Simulation summary

Task: estimate the r2SCAN+rVV10 with HSE06 band edges result for a trigonal CaZn2As2(0001)/tetragonal barium trisulfide (100) heterostructure.
Answer: valence offset (film less substrate) 1.75 eV and conduction offset (film less substrate) 0.51 eV

Q: What does DFT (r2SCAN) give for indium phosphide (001) contacted by Zr2Ni?
A: The interface energy is -0.78 J/m².

Task: estimate the HSE06 + SOC result for the InxAl1−xAs (x = 0.6875)/InxGa1−xAs (x = 0.9375) heterojunction on a (001) InP substrate.
Answer: electron barrier from the first layer into the second -0.433 eV, hole barrier from the first layer into the second -0.225 eV, computed first layer's gap 1.003 eV and computed second layer's gap 0.346 eV

Task: estimate the r2SCAN+rVV10 with HSE06 band edges result for a rhombohedral silver indium oxide (01-12)/tetragonal tristrontium silicate (101) heterostructure.
Answer: valence offset (film less substrate) 0.48 eV and conduction offset (film less substrate) -3.51 eV

Task: estimate the DFT (r2SCAN) result for Hf3Sc on amorphous Al2O3 (remark: a learned potential made the glass).
Answer: work function of the parted electrode 3.220 eV and unrelaxed work of separation 4.502 J/m²

Q: What does r2SCAN+rVV10 with HSE06 band edges give for cubic HfW2(100) on α-Bi2Ti4O11(100) (remark: this method failed a lab check: a barrier's change between two metals on one substrate)?
A: The electron barrier is 0.41 eV and the hole barrier is 3.15 eV.

Q: What does r2SCAN+rVV10 give for the orthorhombic calcium zirconate (010)/3C-Ag(100) interface (remark: it rests on a soft mode; this method missed its lab check)?
A: The static permittivity of the film along the normal is 46.8.

Task: estimate the HSE06 + SOC result for the magnesium sulfide/HgxZn1−xS (x = 0.5) heterojunction on a (001) ZnSe substrate.
Answer: electron barrier from the first layer into the second -1.688 eV, hole barrier from the first layer into the second -1.270 eV, computed first layer's gap 4.539 eV and computed second layer's gap 1.580 eV

Q: What does r2SCAN with HSE06 band edges give for F-terminated diamond(110) contacted by RhBi (remark: this method failed its lab check)?
A: The electron barrier is 0.86 eV and the hole barrier is 4.43 eV.

Task: estimate the r2SCAN with HSE06 band edges result for Ta5Si3 on Si(001), with segregated Pt (remark: this method failed its lab check).
Answer: electron barrier 0.60 eV and hole barrier 0.52 eV

Q: What does DFT (r2SCAN) give for Er3Si5 on diamond(111)?
A: The interface energy is 2.79 J/m².

Task: estimate the a dielectric-dependent hybrid + SOC result for the β-(AlxGa1−x)2O3 (x = 0.125)/β-Ga2O3 heterojunction on a (010) β-Al0.25Ga1.75O3 substrate.
Answer: electron barrier from the first layer into the second -0.234 eV, computed first layer's gap 5.310 eV and computed second layer's gap 5.107 eV